{"compound": "the reaction Ru(CH2CHCHCH2)(PhEt)* → Ru(CH2CHCHCH2)* + PhEt* on Ru(0001) precovered with 7.5 O per nm²", "system": "1.59 nm² cell, PhEt: ethylbenzene", "method": "harmonic transition-state theory on rev-vdW-DF2", "remark": "this method missed its lab check on clean surfaces' barriers; the saddle is mainly another motion than the bond's breaking; may be too fast, as any rise to the separated fragments isn't counted", "log10 of the unblocked reaction probability per gas-surface encounter at 300 °C (no blocking by the layer)": 0.0}